Calculated properties

orthorhombic ordered Sc0.8In0.2N (space group Immm, no. 71) (biaxial ε∥ = +0.75%, (100) plane) was studied in PET-OMat-S+D3(BJ) (machine-learned potential), where its E_strained − E_unstrained equals 1.686 meV atom⁻¹ and its mean biaxial stress (tension positive) equals 3.162 GPa.
Within PET-OMat-S (machine-learned potential), tetragonal Ag2Au3Pt (space group P4mm, no. 99) is found to have an isotropic shear modulus μ (Hill approximation) of 22.69 GPa, a polycrystalline Young's modulus (Hill) of 64.34 GPa, a C11 of 171.0 GPa, a C12 of 96.72 GPa, a C13 of 121.4 GPa and a C33 of 147.3 GPa.
Within GGA-PBEsol, orthorhombic AlAsGaP (space group Pmm2, no. 25) (ε_[010] = -0.8%, uniaxial) is found to have a conduction-band effective mass of 0.31 m_0.
Within SevenNet-l3i5 (machine-learned potential), fluorite-type lutetium dihydride (space group Fm-3m, no. 225) is found to have a lowest zone-center optical phonon frequency (negative if imaginary) of 869.3 cm-1.
Within GGA-PBEsol, rhombohedral Cd4Mg2S7Zn (space group R-3m, no. 166) is found to have a calculated Eg of 0.4 eV.
Within r2SCAN meta-GGA, YSc4GaN6 (space group Cmmm) (+1.6% biaxial strain in the (010) plane) is found to have a cell parameter a of 4.635 Å, a b-axis lattice constant of 13.40 Å, a c of 4.631 Å, a mass density of 4.879 g/cc, a mean NN distance of 2.204 Å and a shortest bond length from Ga to its first coordination sphere of 2.185 Å.
Within PBEsol+U, BaMoP2O8 (space group C2/m) (remark: doubtful) is found to have a density of states within about 0.4 eV of the Fermi energy of 0.191 states/eV per atom and a spin polarisation near the Fermi level of 100 %.
Within r2SCAN meta-GGA, an isolated sheet of S5SeW3 is found to have a conduction-band effective mass of 0.31 m_0.
Within DFT-LDA, cubic SRO (SrRuO3) (space group Pm-3m, no. 221) (with the lattice vectors of SrNbO3) is found to have a calculated Eg of 0.0 eV. As measured, unstrained SrRuO3 (phase not stated) has a band gap of 0 eV (metallic, no gap).
Within PBE0@PBE, orthorhombic NbO5Ta (space group Pmc2_1, no. 26) (biaxially strained by -2.25% in the (001) plane, cell otherwise fixed) (remark: doubtful: a control may not isolate what it is meant to, or may not be quite as described) is found to have a calculated Eg of 5.4 eV.
Within GGA-PBE, a sheet of C (-1% uniaxial strain in its plane, at right angles to a shortest lattice vector) (remark: doubtful: the k-mesh, or the interpolation on it, may be too coarse; without LO-TO splitting) is found to have a maximum zone-center phonon frequency (no LO-TO splitting) of 1606 cm-1.
monoclinic HfO7TiY2 (space group Cm, no. 8) (under 5 GPa pressure) was studied in r2SCAN0, where its calculated Eg equals 5.4 eV.
Within SevenNet-0 (machine-learned potential), tetragonal MgO7Sn2Sr2 (space group P-42_1m, no. 113) (remark: without LO-TO splitting) is found to have a maximum zone-center phonon frequency (no LO-TO splitting) of 700 cm-1.
Within GGA-PBEsol, an isolated sheet of ordered Sn0.5Ge0.5S2 is found to have an ionization potential of 6.5 eV.
Within GGA-PBE, tetragonal niobium digermanide (NbGe2) (space group I4/mmm, no. 139) (MoSi2-type starting geometry) is found to have a mass density of 7.993 g/cc, a mean NN distance of 2.780 Å, a cell parameter a of 3.398 Å, a c of 8.568 Å and a shortest interatomic distance involving Nb of 2.780 Å. In the lab, NbGe2 (CrSi2 type, P6222) shows a density of 8.2 g/cm³ (x-ray density).
orthorhombic BrCsGeI2 (space group Pmmm, no. 47) (under 2 GPa pressure) was studied in HSEsol, where its calculated Eg equals 1.9 eV.